Calculated properties

formula  space group  system  functional  remark  result
tetragonal yttrium oxybromide  P4/nmm, tetragonal  -  r2SCAN+D3(BJ)  -  directionally averaged hole effective mass (harmonic mean) 0.972 m₀
hexagonal WO3  P6/mmm  -1% biaxial strain in the (11-20) plane  PBEsol  doubtful  directionally averaged hole effective mass (harmonic mean) 1.844 m₀
monoclinic LiKCsSb  P2$_1$/m, monoclinic  -  PBEsol  -  directionally averaged hole effective mass (harmonic mean) 1.629 m₀; G$_{VRH}$ 7.22 GPa; VRH Young's modulus 18.45 GPa; ν$_{VRH}$ 0.277; isotropic aggregate V$_P$ 2.657 km s⁻¹
naphthalene (C$_{10}$H$_8$)  -  P = 0.5 GPa  HSE06+D3  doubtful  directionally averaged hole effective mass (harmonic mean) 2.362 m₀
triclinic C$_{26}$H$_{26}$S$_2$  P$\bar{1}$, triclinic  P = 1 GPa  SCC-DFTB+LJ (tight binding)  -  directionally averaged hole effective mass (harmonic mean) 3.686 m₀
monoclinic gold trichloride  P2$_1$/c, monoclinic  +1% (001) biaxial strain, out-of-plane dimension fixed  r2SCAN+D3(BJ)  doubtful  directionally averaged hole effective mass (harmonic mean) 2.327 m₀
monoclinic Al$_2$SeSCl$_2$  Pm, monoclinic  +2.4% strain along the [010] axis, no transverse cell relaxation  rev-vdW-DF2  -  directionally averaged hole effective mass (harmonic mean) 1.430 m₀; 50th-percentile optical transition energy 7.059 eV
trigonal CdLi$_2$STe  P3m1, trigonal  +4.5% (0001) biaxial strain, out-of-plane dimension fixed  PBEsol  -  directionally averaged hole effective mass (harmonic mean) 0.359 m₀; strain-induced change in total energy 21.50 meV atom⁻¹; average in-plane normal stress (+ tensile, − compressive) 3.231 GPa
orthorhombic C$_5$H$_{12}$Cl$_2$N$_2$Pd  P2$_1$2$_1$2$_1$, orthorhombic  P = 4.5 GPa  r²SCAN  doubtful  directionally averaged hole effective mass (harmonic mean) 5.468 m₀
K2ScInO4  P-6m2  +1% biaxial strain in the (0001) plane  PBEsol  doubtful  directionally averaged hole effective mass (harmonic mean) 1.252 m₀
Y6AlN7  I4/mmm  -  r²SCAN  -  directionally averaged hole effective mass (harmonic mean) 0.420 m₀
monoclinic Y$_4$SiO$_8$  C2/m, monoclinic  -  mBJ  doubtful  directionally averaged hole effective mass (harmonic mean) 6.957 m₀
trigonal silver aluminium sulfide  P3m1, trigonal  sheared by +4.5% between the [1$\bar{1}$00] and [0001] axes  TASK  -  directionally averaged hole effective mass (harmonic mean) 0.767 m₀
rhombohedral SnAl$_2$BaO$_6$  R$\bar{3}$, rhombohedral  constrained to the BaAl$_2$PbO$_6$ lattice  PBEsol  -  directionally averaged hole effective mass (harmonic mean) 1.946 m₀
In2GaSe2S  P3m1  +3.6% shear strain between [1-100] and [0001]  r2SCAN+D3(BJ)  -  directionally averaged hole effective mass (harmonic mean) 0.292 m₀; strain-induced change in total energy 1.172 meV atom⁻¹; shear stress τ 0.414 GPa
SrNa2SiTe4  I222  -  WC  -  directionally averaged hole effective mass (harmonic mean) 0.675 m₀
AgGaO2  P3m1  -  MGGAC  -  directionally averaged hole effective mass (harmonic mean) 2.891 m₀
orthorhombic TaLiS$_3$  Pnma, orthorhombic  (010) in-plane biaxial strain of +3%  PBEsol  -  directionally averaged hole effective mass (harmonic mean) 0.753 m₀; strain-induced change in total energy 11.55 meV atom⁻¹; average in-plane normal stress (+ tensile, − compressive) 3.454 GPa
orthorhombic copper(I) dicyanamide  Pnma, orthorhombic  P = 8 GPa  r²SCAN  -  directionally averaged hole effective mass (harmonic mean) 2.471 m₀
Ga2BPAs2  Imm2  -  r2SCAN+D3(BJ)  -  directionally averaged hole effective mass (harmonic mean) 0.194 m₀
Sr2AlNbO6  Fm-3m  -3% biaxial strain in the (001) plane  LMBJ  doubtful  directionally averaged hole effective mass (harmonic mean) 1.335 m₀
orthorhombic MgHgBeS$_3$  Imm2, orthorhombic  -  rSCAN  -  directionally averaged hole effective mass (harmonic mean) 0.537 m₀
rhombohedral CaAsO$_3$  R$\bar{3}$, rhombohedral  -  HLE17  doubtful  directionally averaged hole effective mass (harmonic mean) 1.250 m₀
CaHfN2O8  P-3  -  r²SCAN  doubtful  directionally averaged hole effective mass (harmonic mean) 1.770 m₀
C10H6O6  C2/c  at 1.5 GPa  rVV10  doubtful  directionally averaged hole effective mass (harmonic mean) 2.438 m₀
rhombohedral Al$_3$GaY$_3$P$_7$  R3m, rhombohedral  constrained to the In$_3$GaAl$_3$P$_7$ lattice  r²SCAN  doubtful  directionally averaged hole effective mass (harmonic mean) 2.247 m₀
monoclinic ordered Hg$_{0.5}$Zn$_{0.5}$Te  Pm, monoclinic  -  r²SCAN  -  directionally averaged hole effective mass (harmonic mean) 0.131 m₀
monoclinic HgCd$_2$Mg$_3$Te$_6$  Cm, monoclinic  uniaxial [100] strain of +3%  vdW-DF2  -  directionally averaged hole effective mass (harmonic mean) 0.270 m₀
tetragonal AuBGeS$_4$  I$\bar{4}$, tetragonal  -  vdW-DF-cx  -  directionally averaged hole effective mass (harmonic mean) 1.153 m₀
orthorhombic TaGaCa$_4$O$_8$  Cmmm, orthorhombic  -  PBEsol  doubtful  directionally averaged hole effective mass (harmonic mean) 1.429 m₀
trigonal HfLaSbO$_6$  P312, trigonal  -  mTASK  doubtful: the run may have ended in a false, metastable or unconverged electronic or spin state  directionally averaged hole effective mass (harmonic mean) 2.344 m₀
orthorhombic PdCs$_2$Se$_2$  Immm, orthorhombic  -  r²SCAN  -  directionally averaged hole effective mass (harmonic mean) 1.217 m₀